DFT results

DFT (r2SCAN) predicts that the sodium thallium hafnium fluoride NaTlHfF6 (space group P-31c) has a basal-plane hole effective mass of 2.5 m₀ and a c-axis hole mass mh,c of 1.1 m₀.